| crystal | symmetry | system | functional | remark | result |
|---|---|---|---|---|---|
| Al6 Mo1 O12 | R$\bar{3}$, rhombohedral | - | MS-B86bl | doubtful | CBM effective mass 6.38 m0 |
| Al2 Fe4 Pd1 | R$\bar{3}$m, rhombohedral | at 2 gigapascals | PBEsol | - | total magnetic moment per atom 1.16 μB per atom |
| Bi1 Lu1 O4 | P2$_1$/c, monoclinic | - | PET-MAD-S 1.6 (machine-learned potential) | - | volume per atom 13.0 Å³/atom |
| Cu3Au-type Ni$_3$Sn | - | under biaxial strain of +0.5% in the (001) plane | r2SCAN | doubtful: the average over energy may be far from the value at the Fermi level itself, and can even change the other way | N(E) within ~0.2 eV of E$_F$ 0.680 states/eV per atom |
| S4 Ti1 W1 | P$\bar{6}$m2, hexagonal | - | rev-vdW-DF2 | - | N(E) within ~0.2 eV of E$_F$ 0.286 states/eV per atom; VRH shear modulus G 30.50 GPa; modulus of elasticity (Hill average) 76.88 GPa; C11 191.4 GPa; C12 58.67 GPa; C13 9.87 GPa |
| arsenopyrite-type FeAsSe | - | - | r2SCAN | - | CBM effective mass 2.43 m0 |
| Co3 Sc4 | R$\bar{3}$m, rhombohedral | same cell size and shape as Sc$_4$Ir$_3$ | HSE06 | - | calculated E$_g$ 0.00 eV |
| Au2 Mg1 S4 Sn1 | P$\bar{4}$2m, tetragonal | - | r2SCAN | - | volume per atom 23.4 Å³/atom |
| C$_{20}$H$_{16}$Br$_2$ | P$\bar{1}$, triclinic | at 3 gigapascals | r2SCAN+D3(BJ) | - | CBM effective mass 1.20 m0 |
| ZrTaGa4 | P6/mmm | on the lattice of ZrScGa4 | PBEsol | - | N(E) within ~0.2 eV of E$_F$ 0.874 states/eV per atom |
| LiMnN | Pmn21 | - | r2SCAN | - | total magnetic moment per atom 0.37 μB per atom |
| Bi2 O6 W1 | Aea2, orthorhombic | under biaxial strain of -4.5% in the (001) plane, other dimensions fixed | r2SCANh | - | calculated minimum direct energy gap 2.981 eV |
| Cr1 N4 Ti1 V2 | P2/m, monoclinic | - | r2SCAN | doubtful | total magnetic moment per atom 0.36 μB per atom |
| C$_7$H$_4$Br$_2$O | P2$_1$/m, monoclinic | under biaxial strain of -1.5% in the (010) plane | HSE06+D3 | - | maximum distance from H to its first-shell neighbors 1.084 Å; strain along the (010) plane normal 0.872 % |
| Pt3Si | C2/m | -3% biaxial strain in the (100) plane | PBEsol | - | N(E) within ~0.2 eV of E$_F$ 0.300 states/eV per atom; elastic strain energy 26.64 meV atom⁻¹; average of the two in-plane principal stresses (tension taken as positive) -8.693 GPa |
| CaSrSTe | R3m | - | MS1 | - | volume per atom 30.5 Å³/atom |